Simulation summary

Calculations on SnGe₃Se₂Te₂ (Cm, #8) with PBEsol yield a lowest zone-center optical phonon frequency (negative if imaginary) of 52.34 cm^-1. Calculations on chalcopyrite magnesium silicon phosphide (P = 0.5 GPa) with r2SCAN yield a ΔV/V_0 of -0.623 %. Calculations on YCo2NiB (P4/mmm) (on the lattice of YRh2NiB) with r2SCAN yield a nearest-neighbor distance averaged over all atoms of 2.207 Å and a mean distance d_avg of the 2 nearest atoms from the Co site of 2.090 Å. Calculations on InScO₃ (Pmn2₁, #31) with r²SCAN+D3(BJ)-ATM (remark: doubtful: it includes the strain energy of another functional's geometry) yield an excess enthalpy over a mechanical mixture of Pnma Sc₂O₃ and Pnma In₂O₃ of 21.28 meV/atom. Calculations on PtMo (Amm2, #38) with HSE06 yield a calculated bandgap energy of 0.00 eV. With rSCAN, we obtain for Sc₃GeSe₂ (Immm, #71) (+3% axial strain in the [100] direction) a mean atomic volume of 20.9 A^3/atom. With r²SCAN-L, we obtain for BaCaAg2P2 (P-3m1) an E_f of -0.81 eV per atom. With PBEsol, we obtain for K2TaNbO6 (Imm2) (+2% biaxial strain in the (010) plane) (remark: without LO-TO splitting) a maximum zone-center phonon frequency (no LO-TO splitting) of 884 cm^-1. With HISS+SOC, we obtain for Tl₃KF₄ (Pm, #6) a calculated bandgap energy of 3.98 eV. With PBEsol+SOC, we obtain for RhNaS₂ (P-3m1, #164) a direction-averaged hole mass m_h (harmonic mean) of 1.305 m0. Calculations on beta-MnNi (+1.6% strain along [110], no Poisson relaxation) with HSE06 yield a magnetization M of 2.50 μB per atom. With LAK, we obtain for Y2ScIn2 (Immm) (remark: doubtful: it includes the strain energy of another functional's geometry) an E_f of -0.43 eV per atom. With AM05, we obtain for InScLuMg (F-43m, #216) an E_f of -0.29 eV per atom. With DD-RSH-CAM, we obtain for AuRbSeS₂ (C2/c, #15) a calculated bandgap energy of 3.05 eV. With LDA, we obtain for Ru₃NbSi₄ (R3, #146) (lattice parameters set to NbCo₃Si₄ values) a calculated bandgap energy of 0.00 eV. With r²SCAN+rVV10, we obtain for Cu₂Pd₃Mg (P-3m1, #164) a mean density of states in a window of roughly ±0.2 eV centred on E_F of 0.208 states/eV per atom.